{"formula": "cubic Co₇Ti₄Ge₆", "sg": "Im3̄m", "case": "Re-on-Ti substitution (ReTi), 1 of 8 replaced", "xc": "HSEsol", "density of states within about 0.4 eV of the Fermi level [states/eV per atom]": 0.438}
{"formula": "tetragonal ZnAg₂GeTe₄", "sg": "I4̄2m", "case": "Br-on-Te substitution (BrTe), 1 of 16 replaced", "xc": "HSE", "density of states within about 0.4 eV of the Fermi level [states/eV per atom]": 0.225}
{"formula": "triclinic Pt₄SeS₅Te₂", "sg": "P1", "xc": "BEEF-vdW", "density of states within about 0.4 eV of the Fermi level [states/eV per atom]": 0.234}
{"formula": "RuCu3Al6", "sg": "P3m1", "case": "Cd substituting for Al (site 1 of 6), 1 in 18", "xc": "GGA-PBEsol", "density of states within about 0.4 eV of the Fermi level [states/eV per atom]": 0.235}
{"formula": "trigonal PtHfGe", "sg": "P31m", "case": "Ir-on-Pt substitution (IrPt), 1 of 9 replaced", "xc": "GGA-PBEsol", "remark": "doubtful: the cells may differ in a second way, such as a distortion that only some of them made, so their differences needn't come from the stated change", "density of states within about 0.4 eV of the Fermi level [states/eV per atom]": 0.398}
{"formula": "trigonal Pt₄Se₇Te", "sg": "P3m1", "case": "Cl-on-Se substitution (ClSe) (site 1 of 7), 1 of 21 replaced", "xc": "r2SCAN-L", "density of states within about 0.4 eV of the Fermi level [states/eV per atom]": 0.307}
{"formula": "orthorhombic Co₈TiZr₁₅", "sg": "Imm2", "xc": "r²SCAN", "density of states within about 0.4 eV of the Fermi level [states/eV per atom]": 1.042}
{"formula": "tetragonal InPdTiMg", "sg": "P4mm", "case": "Cd-on-In substitution (CdIn), 1 of 8 replaced", "xc": "optPBE-vdW", "density of states within about 0.4 eV of the Fermi level [states/eV per atom]": 0.827}
{"formula": "cubic Cu₄AgGd", "sg": "F4̄3m", "case": "Mn-on-Cu substitution (MnCu), 1 of 16 replaced", "xc": "PBEsol+SOC", "density of states within about 0.4 eV of the Fermi level [states/eV per atom]": 0.520, "net spin moment of the cell [μB]": 31.8, "largest spin moment on one atom [μB]": 6.773, "largest orbital moment on one atom, in size [μB]": 0.040}
{"formula": "LaZrN2", "sg": "R-3m", "xc": "r2SCAN+SOC", "density of states within about 0.4 eV of the Fermi level [states/eV per atom]": 0.272}
{"formula": "monoclinic Ga₂NAs", "sg": "Pm", "case": "C-on-N substitution (CN) (site 3 of 3), 1 of 6 replaced", "xc": "SCAN+rVV10", "density of states within about 0.4 eV of the Fermi level [states/eV per atom]": 0.093}
{"formula": "triclinic V₂W₂S₇Se", "sg": "P1", "xc": "r2SCAN+D3(BJ)", "density of states within about 0.4 eV of the Fermi level [states/eV per atom]": 0.196, "spin polarisation near the Fermi level [%]": -51.86, "largest spin moment on one atom [μB]": 0.941}